r2SCAN gives SrTiAs2O6 (R-3, no. 148) a shear modulus of 41 GPa and a Young's modulus of 107 GPa. r2SCAN predicts that GeWO4 (I4_1/a, no. 88) has a shear modulus of 102 GPa and a Young's modulus of 272 GPa. r2SCAN predicts that VMnRuGe (F-43m) has a shear modulus of 122 GPa and a Young's modulus of 316 GPa. r2SCAN+rVV10 gives LiBF4 (P-42m, no. 111) a shear modulus of 9 GPa and a Young's modulus of 25 GPa. r2SCAN gives BaPb2IF5 (P4/nmm) a shear modulus of 16 GPa and a Young's modulus of 43 GPa. r2SCAN predicts that Ti5Be2B4 (Immm, no. 71) has a shear modulus of 155 GPa and a Young's modulus of 357 GPa. r2SCAN predicts that Np2Ni2Sn (P4/mbm) has a shear modulus of 33 GPa and a Young's modulus of 88 GPa. r2SCAN gives dolomite-type BaTi(BO3)2 a shear modulus of 47.4 GPa and a Young's modulus of 124 GPa. r2SCAN gives YbZn2As2 (P-3m1, no. 164) a shear modulus of 39 GPa and a Young's modulus of 98 GPa. r2SCAN gives MgBeSi (P6_3/mmc, no. 194) a shear modulus of 53 GPa and a Young's modulus of 129 GPa. r2SCAN gives VWPt2 (Pmm2, no. 25) a shear modulus of 148.1 GPa and a Young's modulus of 380 GPa. r2SCAN gives ScTaN2 (P6_3/mmc, no. 194) a shear modulus of 211 GPa and a Young's modulus of 511 GPa. r2SCAN predicts that URe4B4 (P4_2/nmc, no. 137) has a shear modulus of 71 GPa and a Young's modulus of 198 GPa. r2SCAN gives WMo2Si6 (C222, no. 21) a shear modulus of 165.8 GPa and a Young's modulus of 400 GPa. r2SCAN predicts that Ti2Ni3Ga (P-3m1, no. 164) has a shear modulus of 68 GPa and a Young's modulus of 181 GPa. r2SCAN gives FeCoRhZn (F-43m, no. 216) a shear modulus of 85 GPa and a Young's modulus of 223 GPa. r2SCAN predicts that LaTi(BO3)2 (R-3, no. 148) has a shear modulus of 43 GPa and a Young's modulus of 118 GPa. r2SCAN+rVV10 predicts that RbIn5S8 (C2/m, no. 12) has a shear modulus of 18 GPa and a Young's modulus of 48 GPa. r2SCAN predicts that CrB-type SrGe has a shear modulus of 31 GPa and a Young's modulus of 74 GPa. r2SCAN gives HfZr2B6 (P6/mmm, no. 191) a shear modulus of 242.5 GPa and a Young's modulus of 548 GPa. PBE gives Ta3Mn3B2C (P-62m, no. 189) a shear modulus of 188 GPa and a Young's modulus of 466 GPa. r2SCAN+rVV10 gives HgIBr (P212121) a shear modulus of 6 GPa and a Young's modulus of 15 GPa. r2SCAN gives YScSe2 (R-3m, no. 166) (spin polarization neglected) a shear modulus of 39 GPa and a Young's modulus of 101 GPa. r2SCAN gives Sr2CdN2 (I4/mmm, no. 139) (spin polarization neglected) a shear modulus of 38 GPa and a Young's modulus of 96 GPa.